Computed values

## monoclinic Hf0.5Zr0.5O2, space group P21/c, with Al on 6.25% and W on 3.12% of cation sites, stress-free, one quasi-random Zr15Hf14Al2WO64 cell
PBEsol results
remark: not checked against measurements
shortest edge of the pseudocubic cell: 5.088 Å
middle edge of the pseudocubic cell: 5.145 Å
longest edge of the pseudocubic cell: 5.291 Å

## isolated system of two neutral tin atoms, lowest electronic state found, relative to the separate atoms
scalar-relativistic LDA results
remark: not checked against measurements
interaction energy (2.4 Å apart): -2.798 eV

## amorphous In-Ga-Zn oxide (In:Ga:Zn = 1:3:2), O atom (neighbours Ga at 1.86 Å (which has 4 O), Ga at 1.88 Å (4 O), Ga at 1.89 Å (4 O)), defect-free, quenched sample 4
r2SCAN results
remark: not checked against measurements; a learned potential made the glass
initial-state O 1s binding-energy shift (relative to its element's mean in the defect-free film): 0.76 eV

## CdTe (cadmium telluride) (space group #216), intrinsic SF on (111), with 2×10²⁰ free holes per cm³
r2SCAN results
expansion normal to the fault: 0.025 Å

## polar orthorhombic ZrO2 with Ce substituting for 6.25% of the cations, (001) film at 0% biaxial strain, one quasi-random Zr30Ce2O64 cell, lowest unconstrained path found for polarization reversal in 32 formula units
HSE06 on r²SCAN+rVV10 geometries results
remark: not checked against measurements
switching barrier: 31.5 meV per formula unit

## monoclinic hafnium oxide, zirconium replacing hafnium, charge -1, spin 1/2, about C1 symmetry, nucleus: Zr with 7 O at 2.11 to 2.30 Å, part of the defect and with the most spin
PBEsol on HSE06 geometries results
remark: not checked against measurements
quadrupole coupling eQVzz/h of ⁹¹Zr: -21.3 MHz

## H2Se on clean NiAl(110), coverage 1.08 per nm², reacted: split into Se (on Al and Ni) and 2 × H (on Ni), 2 Se-H bonds opened
RPBE results
remark: the same calculation in r2SCAN+rVV10 missed its lab check; other products may be lower
reactive adsorption energy from the gas (negative if exothermic): -2.16 eV

## initially clean InP(110) after adsorption of 2.7 H atoms per nm², removal of one surface atom as InH3(g), 1.47 nm² cell
r²SCAN+rVV10 results
remark: not checked against measurements; an upper bound
removal energy (at the easiest site found, with any ligands taken from the surface): 3.95 eV

## intermediate in the gas-phase formation of RhClF5 and AlCl2F from RhF6 and AlCl3 via ligand exchange, quartet, whose only reacting bonds are the old Rh-F and the new Al-F
r²SCAN-D4//ωB97X-D3(BJ) results
remark: not checked against measurements
enthalpy at 298 K relative to the separated reactants: -80.7 kJ/mol

## an adatom of Mo on free-standing monolayer 2H-WS2
r²SCAN+rVV10 results
remark: the same atoms are lower as another defect; not checked against measurements
formation energy when neutral (from bcc Mo): 5.17 eV

## the reaction CH3C(CH)O* + O* → CH3C(C)O* + OH* on Cu(111)
optB88-vdW//rev-vdW-DF2 results
remark: not checked against measurements
reaction energy (each species adsorbed separately): 0.29 eV

## gas-phase reaction BH2I → BH2 + I
ωB97M-V//PBE0-D3(BJ) results
remark: not checked against measurements
reaction enthalpy at 298 K: 355.2 kJ/mol

## the gas-phase reaction Ti(N(CH3)2)2Cl2 → Ti(N(CH3)2)Cl2 + N(CH3)2
a collision-limit estimate on PBE0-D3(BJ) with Lindemann falloff results
remark: not checked against measurements
log10 of an upper bound on the rate constant in s⁻¹ (300 °C, in 100 Pa of N2): -7.5

## an isolated pair of neutral Y and Re atoms, lowest electronic state found, classical scattering by the repulsive part of the potential, by centre-of-mass energy
scalar-relativistic CCSD(T) results
remark: not checked against measurements; less sure, as one determinant describes the pair poorly
momentum-transfer cross section (at 100 eV): 4.84 Å²
momentum-transfer cross section (at 300 eV): 3.24 Å²
momentum-transfer cross section (at 1000 eV): 1.89 Å²

## the reaction PH* → H* + P* on Ru/Si-terminated CsCl-type RuSi(110)
RPBE//rev-vdW-DF2 results
activation barrier from the adsorbed reactant: 0.03 eV

## CCl2CH + Cl⁻ channel of DEA to gaseous C2HCl3, parent molecule: trichloroethylene
B2GP-PLYP-D3(BJ)//ωB97X-D3(BJ) results
remark: not checked against measurements
thermochemical threshold energy at 0 K: 0.48 eV

## gaseous MoCp2F2, name: bis(cyclopentadienyl)difluoromolybdenum
ωB97X-D3(BJ) results
zero-point energy: 4.818 eV

## the gas-phase dissociative electron attachment e⁻ + In(vinyl) → In⁻ + C2H3
B2GP-PLYP-D3(BJ)//ωB97X-D3(BJ) results
remark: not checked against measurements; an atom's spin-orbit lowering may be too small
thermochemical threshold energy at 0 K: 2.39 eV

## surface obtained by adsorbing 5.1 HCl per nm² on the bare (111) face of bixbyite-structured In2O3, 1.78 nm² cell
r²SCAN+rVV10 results
remark: a rebuilt layer, which a real surface needn't reach; from a provisional projection
mean ICOHP of the intact back bonds to In before the modification (surface O bonded to 1 H of the added atoms): -4.22 eV
mean ICOHP of the intact back bonds to In after the modification (surface O bonded to 1 H of the added atoms): -2.97 eV

## Na2AuSn3 (space group P63/mmc), r2SCAN structure
PBEsol + Boltzmann transport with a constant mean free path results
remark: not checked against measurements
transverse orbital magnetoresistance Δρ/ρ (averaged over three axes, with field times mean free path at 100 T nm): 6.4 %
transverse orbital magnetoresistance Δρ/ρ (averaged over three axes, with field times mean free path at 1000 T nm): 140 %
longitudinal orbital magnetoresistance Δρ/ρ (averaged over three axes, with field times mean free path at 100 T nm): 3.2 %
longitudinal orbital magnetoresistance Δρ/ρ (averaged over three axes, with field times mean free path at 1000 T nm): 40 %

## aqueous cleavage of the Si-N bond of Si(SiH3)(NH2)2-NHSiH3 (a cluster model of silicon-rich nitride) by H3PO4, 3 further explicit waters, etchant at 1 mol/L, associative path
LC-ωPBE-D3(BJ)/SMD//B3LYP-D4 results
remark: this method missed its lab check
Gibbs energy of the reactant complex relative to the separated reactants (25 °C): -8.8 kJ/mol
Gibbs energy of the first intermediate relative to the separated reactants (adduct, 25 °C): -67.2 kJ/mol
Gibbs energy of the second transition state relative to the separated reactants (2 H transfers, 25 °C): -29.7 kJ/mol
Gibbs energy of the second intermediate relative to the separated reactants (adduct, 25 °C): -41.1 kJ/mol
Gibbs energy of the third transition state relative to the separated reactants (3 H transfers, 25 °C): -5.8 kJ/mol
Gibbs energy of the third intermediate relative to the separated reactants (adduct, 25 °C): -45.4 kJ/mol

## SnI2 + Br⁻ channel of DEA to gaseous SnBrI2
B2GP-PLYP-D3(BJ)//ωB97X-D3(BJ) results
remark: not checked against measurements
thermochemical threshold energy at 0 K: -1.68 eV

## Ni in hcp Ru at the symmetric tilt grain boundary with boundary plane (11-21) and rotation axis [1-100], one solute atom per 0.84 nm²
PBEsol results
remark: only its sign in r2SCAN was checked against measurements
Rice-Wang change in the work of separation per solute atom (negative if embrittling) (solute at its most stable site on either fracture surface): -0.52 eV

## an O vacancy in amorphous InGaZnO4, mean over samples
HSE06 results
remark: a learned potential made the glass; not checked against measurements
long-range migration barrier from the deepest site (charge +2): 1.42 eV

## aqueous half-reaction [Cu(OH)(H2O)5]⁺ + H⁺ + e⁻ ⇌ [Cu(H2O)4]⁺ + 2 H2O
ωB97M-V/SMD//B3LYP-D4 with 12 explicit outer waters results
remark: the method's mean absolute error on like measurements is 0.19 V
standard reduction potential vs SHE: 0.53 V

## homogeneous gas reaction RuOF4 + H2O → Ru(OH)2F4 (addition route)
transition-state theory with Eckart tunneling on ωB97M-V//ωB97X-D3(BJ) results
remark: not checked against measurements; spin-contaminated; needs a change of spin, so may be far slower; may be far slower at low pressure
log10 of the rate constant in cm³ molecule⁻¹ s⁻¹ (100 °C, triplet path, high-pressure limit): -28.1
log10 of the rate constant in cm³ molecule⁻¹ s⁻¹ (200 °C, triplet path, high-pressure limit): -24.8
log10 of the rate constant in cm³ molecule⁻¹ s⁻¹ (300 °C, triplet path, high-pressure limit): -22.5
log10 of the rate constant in cm³ molecule⁻¹ s⁻¹ (400 °C, triplet path, high-pressure limit): -20.9

## amorphous Al2O3 surface with 7.2 F atoms per nm², reaction F* + aniline → NHPh* + HF, 1.11 nm² cell
r²SCAN+rVV10 results
remark: this method missed its lab check on barriers; includes a rearrangement of the surface; one patch of a glass that a learned potential made; the slab has a lower form
activation barrier (from the adsorbed state): 2.27 eV

## 4H-silicon carbide, chlorine–oxygen complex (Cl_C–O_i), 4H polytype, charge 0, spin 1/2, on the quasi-cubic site of C, about Cs symmetry, nucleus: Si with 4 C at 1.87 to 1.90 Å and 1 Si at 2.59 Å, 2.59 Å from the atom with the most spin, mean of 2 alike
PBEsol on HSE06 geometries results
net spin on the atom (in its Voronoi cell): 0.052 electrons

## freestanding (011)-oriented Hf0.5Zr0.5O2 thin film 8 cation layers thick, cut from the ferroelectric orthorhombic Pca2_1 phase, polar axis c, Hf and Zr in alternate planes, with 2 × (O replaced by 2 F) on each face per 37 Å² cell
r²SCAN+rVV10 results
remark: not checked against measurements
spacing between cation layers 1 and 2 (counted from the polarization's positive face): 1.667 Å
spacing between cation layers 2 and 3 (counted from the polarization's positive face): 1.845 Å
spacing between cation layers 3 and 4 (counted from the polarization's positive face): 1.778 Å
spacing between cation layers 4 and 5 (counted from the polarization's positive face): 1.821 Å
spacing between cation layers 5 and 6 (counted from the polarization's positive face): 1.776 Å
spacing between cation layers 6 and 7 (counted from the polarization's positive face): 1.801 Å

## Si(SiH3)(OH)2-SiH3 + HF + H3O⁺ (aqueous Si–Si cleavage, Si cluster model), 3 further explicit waters, etchant at 1 mol/L, its parts already together, associative path
PBE0-D3(BJ)/SMD//B3LYP-D4 results
remark: this method missed its lab check; the change with temperature is unreliable
log10 of the Eyring rate per bond in s⁻¹ (80 °C, 1 mol/L of preassociated etchant): -2.8

## 1st TS for Ga-As cleavage with OH⁻(aq) as the etching species and the Ga(OH)2(H2O)-AsH2 cluster standing in for GaAs, no further explicit waters, etchant at 1 mol/L, hydrolysis; at this point: Ga-O forms and Ga-As breaks
ωB97M-V/SMD//B3LYP-D4 results
Ga-As Wiberg bond order (bond to the leaving group): 0.26
intrinsic atomic orbital charge on the central Ga: 1.27 e
intrinsic atomic orbital charge on the leaving As: -0.60 e
Ga-O Wiberg bond order (forming bond): 0.34

## amorphous In-Ga-Zn oxide (In:Ga:Zn = 3:1:2), Zn atom (bonded to 4 O at 1.96 to 2.02 Å), defect-free, quenched sample 5
r2SCAN results
remark: such values missed their lab check; a learned potential made the glass
quadrupole coupling C_Q of ⁶⁷Zn: 32.1 MHz
field-gradient asymmetry η: 0.09